Computed values

Compound, Case, Method, Remark, Quadrupole coupling C_Q of ¹⁷O [MHz]
melt-quenched amorphous InGaZnO4 (quench rate 270 K/ps), "O atom (bonded to 3 In; 2.94 Å from the defect) at an O vacancy (charge +2; the missing O was bonded to 1 In, 1 Ga and 1 Zn; nearest metals Zn at 2.0 Å, In at 2.3 Å, Ga at 2.5 Å, Zn at 3.1 Å and In at 3.3 Å)", HSE06 on r2SCAN geometries, such values missed their lab check; a learned potential made the glass, 5.19